Calculated properties

Sn2ZrF8 (space group C2/m, monoclinic), Au(Sn), 1 in 6 / rVV10 / net spin magnetic moment per cell: 1 μB / maximum spin magnetic moment on a single atom: 0.391 μB
KHSeO3 (potassium hydrogen selenite) (space group P-1, triclinic), N(O) (next to 1 H and 1 Se), 1 in 12 / DFT-PBEsol / net spin magnetic moment per cell: 1 μB / maximum spin magnetic moment on a single atom: 0.363 μB